First-principles data

| crystal | space group | case | method | remark | result |
|---|---|---|---|---|---|
| Sr2CoInO5 | Cmc21 | at 300 K | r2SCAN+U | - | 50% quantile of the κL-weighted phonon frequency distribution for a 100 nm grain size 88 cm⁻¹; 90% quantile of the κL-weighted phonon frequency distribution for a 100 nm grain size 223 cm⁻¹ |
| In6Se7 | P21/m | at 300 K | r2SCAN+rVV10 | - | median speed of heat-carrying phonons along the lowest-κ direction 1.2 km/s; median lifetime of heat-carrying phonons along the direction of lowest thermal conductivity 14 ps |
| Na₂PdH₂ | I4/mmm, no. 139 | - | r2SCAN + SOC | The undoped crystal's own electrons and holes change the coefficient by 10 μV/K or more up to 10²⁰ per cm³ at 300 K, up to 10²¹ at 600 K and up to 10²¹ at 900 K, and the second set's often at heavier doping and lower temperature too. Those values, of which some even have their sign reversed, hang on the overlap, and on giving electrons and holes the same relaxation time. r2SCAN can close a real gap. HSE06 gives these bands no gap | intrinsic a-axis thermopower at 300 K -27 μV/K; intrinsic a-axis thermopower at 600 K -44 μV/K; intrinsic a-axis thermopower at 900 K -54 μV/K; Seebeck tensor component Scc at 300 K without doping -44 μV/K; Seebeck tensor component Scc at 600 K without doping -79 μV/K; Seebeck tensor component Scc at 900 K without doping -100 μV/K |
| SbBO3 | Cc | - | r2SCAN and r2SCAN+rVV10 | - | refractive index with the optical electric field parallel to the z axis 1.799; na 1.930; n (E ∥ b) 1.947 |
| cubic Laves phase LaIr₂ | - | - | PBEsol + SOC | - | phonon energy at which the cumulative resistivity at 77 K reaches 50% of its total 10 meV |
| Cs₂UO₂Br₄ | P2₁/c, no. 14 | - | r2SCAN + SOC | The holes are so heavy that they may hop rather than move in bands, which the calculation assumes | electrical conductivity per relaxation time σ/τ of the undoped material at 900 K 1.2e-05 ×10¹⁸ per Ω m s |
| Cu2AlS3 | Imm2 | - | r2SCAN | - | phonon energy at which the cumulative resistivity at 77 K reaches 50% of its total 11 meV |
| AgCrOF₄ | P1̄, no. 2 | at 300 K | r2SCAN+U | - | median speed of heat-carrying phonons along the lowest-κ direction 1.7 km/s; median lifetime of heat-carrying phonons along the direction of lowest thermal conductivity 2.8 ps |